Simulation summary

Within rev-vdW-DF2, the elementary step cyclo[C(CHCH2)CHCHCHCH]* → cyclo[C(CHCH)CHCHCHCH]* + H* on the Ru(0001) surface (remark: not checked against measurements) is found to have a ΔE_rxn (species adsorbed separately) of -0.18 eV.
ZrCl4 adsorbed on amorphous SiO2 (OSiMe3: 2.1 nm⁻², OH: 2.1 nm⁻²) (not dissociated, surface concentration 0.69E14 cm-2) was studied in ωB97M-V//r2SCAN+rVV10 (remark: not checked against measurements; distant slab atoms move, so it may depend on the cell's size; one small patch, and a learned potential made the glass; the surface is metastable, as it has a lower form), where its adsorption energy, negative when adsorption is favourable equals -1.56 eV.
A Ga atom (bonded to 5 O; to 4 O without the defect; 3.39 Å from the defect) at an O vacancy holding two H (charge +2; as one H on metal and a hydroxyl; the missing O was bonded to 2 In and 2 Zn; nearest metals In at 2.0 Å, In at 2.2 Å, Zn at 2.2 Å, Zn at 2.3 Å and Ga at 3.4 Å) in low-density amorphous InGaZnO4 (5.24 g/cm³) was studied in HSE06 on r2SCAN geometries (remark: such values missed their lab check; a learned potential made the glass), where its ⁷¹Ga quadrupolar coupling constant C_Q equals 23.2 MHz.
a free-standing (110) film of 5 cation layers cut from zinc blende (F-43m) ZnO (Miller indices referred to a 4.5 × 4.5 × 4.5 Å cell, clean surface) was studied in one-shot HSE06 on r2SCAN+rVV10 orbitals and geometries (remark: not checked against measurements; the k-mesh can miss a band edge), where its average bulk-based EA of the two surfaces equals 4.88 eV.
Within optB88-vdW//r2SCAN+rVV10, the reaction MoO2Br2 → MoO2Br* + Br* on amorphous HfO2 film surface with an areal OH density of 6.7/nm² (in-plane cell area 1.19 nm²) (remark: not checked against measurements; one patch of a glass that a learned potential made; other bonds change too) is found to have a reaction energy with the products still adsorbed, referenced to the separated reactants of -1.57 eV.
indium at the Σ5 (210)[001] symmetric tilt grain boundary in bcc molybdenum (solute coverage of one atom per 0.89 nm²) was studied in PBEsol (remark: the same calculation in r2SCAN missed its lab check), where its segregation energy at the most stable site, relative to a substitutional site in bulk Mo (negative = favorable segregation) equals -1.02 eV.
Within a collision-limit estimate on PBE0-D3(BJ), the gas-phase reaction PCl2(OEt) → PCl2 + OEt (remark: not checked against measurements) is found to have a common logarithm of an upper bound on the high-pressure-limit rate constant in s⁻¹ at 200 °C of -17.9, a common logarithm of an upper bound on the high-pressure-limit rate constant in s⁻¹ at 300 °C of -11.3 and a common logarithm of an upper bound on the high-pressure-limit rate constant in s⁻¹ at 400 °C of -6.7.